Simulation summary

* Nb2VCN2 in #38: optB86b-vdW average volume per atom 10.4 A^3/atom
* TiIrRhPt in #47: r2SCAN+SOC average volume per atom 14.3 A^3/atom